According to RPBE on r2SCAN+rVV10 geometries, one Zr atom on a free-standing trigonal-prismatic (1H) WS2 monolayer lacking one S atom in the upper face and the S atom directly beneath it (remark: the same calculation in r2SCAN+rVV10 missed its lab check) has an adsorption energy at the most stable site, relative to the isolated atom (positive = bound) of 5.04 eV, a transition-state energy relative to the isolated atom, for passage through the sheet of 0.24 eV, an energy relative to an adatom on the pristine sheet at its deepest site of -3.28 eV and an energy difference between the penetration transition state and an adatom on the pristine sheet, positive if the transition state is higher of 2.00 eV.
According to r2SCAN-D4//ωB97X-D3(BJ), gaseous Se(SH) (name: (sulfanyl)selenium) (remark: not checked against measurements) has a first vertical ionization energy of 9.07 eV, an E(neutral) − E(anion) with both at the neutral equilibrium geometry of 1.69 eV, an adiabatic EA of 1.83 eV and a negative-ion vertical detachment energy of 1.91 eV.